{"formula": "single Ga adatom on free-standing graphene containing a reconstructed V2(555-777) divacancy", "xc": "rev-vdW-DF2 on r2SCAN+rVV10 geometries", "remark": "the same calculation in r2SCAN+rVV10 missed its lab check", "depth of the deepest binding site below the free-atom energy (positive if bound) [eV]": 2.34, "energy at the top of the pass-through barrier, relative to the atom far from the sheet [eV]": 3.23, "most favourable site energy, adatom on the perfect sheet taken as zero [eV]": -1.32, "transition-state energy for passing through the sheet, relative to an adatom on the pristine sheet [eV]": 4.24}
{"formula": "Sc3Cu4Si4", "sg": "Immm", "case": "r2SCAN structure, axes a < b < c", "xc": "DFT (r2SCAN)", "product of bulk resistivity and electron mean free path for current along a, with constant mean free path [×10⁻¹⁶ Ω m²]": 21.6, "(ρ₀λ)_b, constant mean free path [×10⁻¹⁶ Ω m²]": 25.4, "resistivity–mean free path product for transport along c, constant-λ approximation [×10⁻¹⁶ Ω m²]": 49.4, "ρ×λ figure of merit (constant mean free path, from the isotropic average of the conductivity tensor) [×10⁻¹⁶ Ω m²]": 28.3}
{"formula": "adsorbate-free Mo(110) surface", "case": "ordered monolayer of the amine C18H39N (R-NH2 → RNH2*, R = octadecyl), coverage 4.09 molecules nm⁻², 2 per surface cell", "xc": "optB88-vdW on rev-vdW-DF2 geometries", "remark": "this kind of calculation missed its lab check; such changes were mostly too negative; noisy by about 0.05 eV", "work function difference (coated minus uncoated) [eV]": -2.51}
{"formula": "4-formula-unit SrTiO3 perovskite supercell with 1 Ba substituted for Sr", "case": "(001) film at +2% biaxial strain, space group Pmm2", "xc": "r2SCAN+rVV10", "remark": "not checked against measurements; functionals give different space groups; for one orientation of the dopants", "largest O displacement magnitude u_max from ideal positions [Å]": 0.05}
{"formula": "methylated a-SiO2 (SiOCH model) with 2.8 Si-CH3 and 1.4 OH per nm²", "case": "TiBr4 adsorbed, cell footprint 1.45 nm²", "xc": "optB88-vdW//r2SCAN+rVV10", "remark": "not checked against measurements; one patch of a glass that a learned potential made; the slab may have a lower form", "molecular ΔE_ads (negative for binding) [eV]": -0.64}
{"formula": "the reaction Me-amd* → CH3NC(CH2)NCH3* + H* on Ru(10-11)", "case": "Me-amd: N,N'-dimethylacetamidinate", "xc": "r2SCAN+rVV10//rev-vdW-DF2", "remark": "not checked against measurements", "reaction energy for separately adsorbed reactants and products [eV]": -0.24}
{"formula": "surface reaction CH3CHCH2* → CH3CCH2* + H* on the Ni-terminated δ-Ni2Si(100) surface (axes b < a < c)", "xc": "rev-vdW-DF2", "carbon-hydrogen distance in the activated complex (bond being broken) [Å]": 1.87, "magnitude of the TS imaginary frequency with the slab atoms held fixed [cm⁻¹]": 404, "Bader charge on the adsorbate in the transition state (net) [e]": -0.30, "zero-point energy correction to the forward activation energy [eV]": -0.17}
{"formula": "gaseous Se(vinyl)2", "case": "name: divinylselenium", "xc": "ωB97M-V without VV10//ωB97X-D3(BJ)", "remark": "not checked against measurements", "static electronic polarizability (αxx + αyy + αzz)/3 [Å3]": 12.0}
{"formula": "amorphous oxide with a metal composition of In:Ga:Zn = 2:2:1", "case": "Ga atom (bonded to 5 O; 2.65 Å from the defect) at interstitial H (charge +1; as a hydroxyl; nearest metals Ga at 2.2 Å, Ga at 2.5 Å, Ga at 2.7 Å, In at 2.8 Å and Ga at 3.3 Å)", "xc": "DFT (r2SCAN)", "remark": "not checked against measurements; a learned potential made the glass; without the cell's charged background, about 0.2 eV higher per unit of positive charge; with the core hole its sign may differ", "Ga 1s binding energy shift in the initial-state approximation, relative to the Ga mean in the pristine film [eV]": 0.03, "Ga 1s binding energy shift without final-state effects, relative to the same atom in the absence of the defect [eV]": 0.09}
{"formula": "MgO", "case": "N-for-O substitution (NO)", "xc": "DD-RSH-CAM", "remark": "this method missed its lab check on levels", "PL FWHM (300 K, electron capture, initial charge 0) [eV]": 0.80}
{"formula": "conversion of the ring species cyclo[CH2CH2CH2CH2CH2CH2CH2CH]* to cyclo[CH2CH2CH2CH2CH2CH2CHCH]* with release of H* onto Ir(111)", "xc": "rev-vdW-DF2", "remark": "this method missed its lab check", "activation energy from the adsorbed reactant [eV]": 0.39}
{"formula": "amorphous oxide with a metal composition of In:Ga:Zn = 5:1:3", "case": "O atom (bonded to 1 In, 1 Ga and 2 Zn; 3.65 Å from the defect) at interstitial H (charge -1; as a hydroxyl; nearest metals Zn at 2.5 Å, Zn at 2.6 Å, Zn at 2.6 Å, In at 2.9 Å and In at 2.9 Å)", "xc": "DFT (r2SCAN)", "remark": "not checked against measurements; a learned potential made the glass; metals trap two of the electrons, and in HSE06 such forms are almost never as stable as charge +1; includes a lasting rearrangement of the glass; without the cell's charged background, about 0.2 eV higher per unit of positive charge; with the core hole its sign may differ", "O 1s binding energy shift in the initial-state approximation, relative to the O mean in the pristine film [eV]": 0.07, "O 1s binding energy shift without final-state effects, relative to the same atom in the absence of the defect [eV]": 0.02}
{"formula": "one Sc atom on free-standing monolayer graphene with three missing atoms forming a trivacancy", "case": "relaxed adsorption geometry", "xc": "r2SCAN+rVV10", "remark": "this method missed its lab check", "magnitude of z relative to the sheet midplane [Å]": 0.56}
{"formula": "bare p(2×2) buckled-dimer (100) surface of silicon modified by adding 5.1 HF per square nanometer", "case": "recoil ejection of SiF2 from the surface, SiF2 recoiling as a unit along the outward normal, bound to the surface by 2 Si–Si bonds, its Si initially 1.37 Å below the uppermost atom, 1.18 nm² supercell at 0 K", "xc": "DFT (r2SCAN)", "mean length of its Si-Si bonds to the surface (before the kick) [Å]": 2.33, "mean Si-F bond length within the group (before the kick) [Å]": 1.60, "net Bader charge on the group before the kick [e]": -0.28}
{"formula": "layer of atomic F on the Al/Ir-terminated IrAl(110) surface", "case": "θ_F = 9.8 atoms/nm²", "xc": "RPBE on rescaled rev-vdW-DF2 geometries", "remark": "the same calculation in rev-vdW-DF2 missed its lab check on pure metals; the layer reconstructs the surface, and other reconstructions may be lower", "mean adsorption energy per F atom (F taken from gaseous HF minus ½ H2, negative if exothermic) [eV]": -0.51}
{"formula": "bare AlN(10-10)", "case": "reacted AlMe2Cl (split into CH3AlCl (on Al and N) and CH3 (on Al)), coverage 1.08 per nm²", "xc": "r2SCAN on r2SCAN+rVV10 geometries", "remark": "other products may be lower", "adsorbate-induced vacuum level shift relative to the adsorbate-free surface [eV]": 0.33}